First-principles data

GaN/Ga0.1875Al0.8125N heterojunction on a (0001) GaN substrate by HSE06 with spin–orbit coupling (remark: this method failed a lab check: barrier for holes) -> valence band lineup (GaN measured from Ga0.1875Al0.8125N) 0.426 eV
Pd(100) [Fm-3m] on top of Pd20Te7(11-20) [R-3], lattice match 2 by r²SCAN+rVV10 -> work of interfacial separation 2.89 J/m², shortest nearest-neighbor distance across the interface 2.57 Å, junction contact potential 0.275 eV
P-3m1 Mg3Sb2(01-11) on Pnma SnSe(100), fit 2 by r²SCAN+rVV10 with HSE06 band edges -> valence band lineup (Mg3Sb2 measured from SnSe) -0.587 eV, conduction band lineup (Mg3Sb2 measured from SnSe) -1.05 eV
β-In0.25Al0.75GaO3/β-Al1.5In0.25Ga0.25O3 heterojunction on a (001) β-Al0.5Ga1.5O3 substrate by a dielectric-dependent hybrid with spin–orbit coupling (remark: this method failed a lab check: barrier for holes) -> valence band lineup (β-In0.25Al0.75GaO3 measured from β-Al1.5In0.25Ga0.25O3) 0.258 eV
Al on InAs(110) by r2SCAN -> interfacial energy σ 0.651 J/m²
Fm-3m NaCl(100) on P21 Te2O5(100) by r²SCAN+rVV10 -> work of interfacial separation 0.267 J/m², shortest nearest-neighbor distance across the interface 2.23 Å, interface dipole (ID) -0.836 eV
Fm-3m NaBr(100) on Fm-3m PbS(100) by r²SCAN+rVV10 with HSE06 band edges -> valence band lineup (NaBr measured from PbS) -2.67 eV, conduction band lineup (NaBr measured from PbS) 2.23 eV
Cd0.3125Hg0.6875Te/CdTe heterojunction on a (001) CdTe substrate by HSE06 with spin–orbit coupling -> conduction band lineup (CdTe measured from Cd0.3125Hg0.6875Te) 0.822 eV, valence band lineup (Cd0.3125Hg0.6875Te measured from CdTe) 0.339 eV, theoretical energy gap of Cd0.3125Hg0.6875Te 0.105 eV, theoretical energy gap of CdTe 1.27 eV
film of Al(110) [Fm-3m] on Zn2SiO4(21-31) [R-3] by r²SCAN+rVV10 with HSE06 band edges (remark: this method failed a lab check: a barrier's change between two metals on one substrate) -> n-type Schottky barrier height 0.991 eV, p-type Schottky barrier height 3.86 eV
ZnS(110) [F-43m] on top of Bi2GeO5(100) [Cmc2_1], lattice match 2 by r²SCAN+rVV10 -> work of interfacial separation 0.505 J/m², shortest nearest-neighbor distance across the interface 1.99 Å, interface dipole (ID) -0.0983 eV
WC-type tantalum monocarbide (space group P-6m2, #187) by r2SCAN -> net spin moment 0.33 μB/atom
GaAs/In0.5Al0.5P on GaAs(001) by HSE06 with spin–orbit coupling -> conduction band lineup (In0.5Al0.5P measured from GaAs) 0.136 eV, valence band lineup (GaAs measured from In0.5Al0.5P) 0.759 eV, theoretical energy gap of GaAs 1.30 eV, theoretical energy gap of In0.5Al0.5P 2.20 eV [expt.: the interface of GaAs with In0.5Al0.5P: conduction band offset = 0.31 eV (In0.5Al0.5P's edge is the higher), valence band offset = 0.62 eV (GaAs's edge is the higher)]
film of HoTe(100) [Fm-3m] on NaBr(100) [Fm-3m], lattice match 2 by r²SCAN+rVV10 with HSE06 band edges (remark: this method failed a lab check: a barrier's change between two metals on one substrate; 4f levels left out) -> n-type Schottky barrier height 1.89 eV, p-type Schottky barrier height 3.44 eV
Nb3Se4(10-10) [P6_3/m] on top of CaSb2O6(10-11) [P-31m] by r²SCAN+rVV10 (remark: this method failed a lab check: work of separation) -> work of interfacial separation 1.66 J/m²
Im-3m W(110) on F-43m ZnTe(110) by r²SCAN+rVV10 (remark: this method failed a lab check: work of separation) -> work of interfacial separation 1.76 J/m²
CaS(100) [Fm-3m] on top of HfSe3(001) [P2_1/m] by r²SCAN+rVV10 -> work of interfacial separation 0.309 J/m², shortest nearest-neighbor distance across the interface 3.41 Å, interface dipole (ID) -0.189 eV